Computed values

Q: What does LAK give for CuAu-ordered CuInS2 (remark: doubtful: it includes the strain energy of another functional's geometry)?
A: The energy relative to the I-42d phase is -0.1 meV atom⁻¹.